When CdI2-type HfSe<sub>2</sub> is calculated with rev-vdW-DF2 (remark: without LO-TO splitting), the highest Γ-point phonon frequency is 215 cm-1.

We ran PBE+D3(BJ) on WReS3Se [P3m1] and found that its V/N is 17.9 Å^3/atom.

We ran DFT (LDA) on Hf<sub>2</sub>Ru<sub>2</sub>AsP [P-6] (-2% equibiaxial strain in (0001)) and found that its length of lattice vector a is 6.247 Å, its cell length c is 7.826 Å, its crystallographic density D<sub>x</sub> is 12.53 g/cm³, its mean nearest-neighbor separation is 2.482 Å, its shortest P–neighbor distance in the first coordination shell is 2.344 Å and its longest P bond length in the first coordination shell is 2.702 Å.

We ran optB88-vdW on HgZnSe2 [P3m1] (+2.4% uniaxial strain along [1-100]) and found that its V/N is 27.1 Å^3/atom.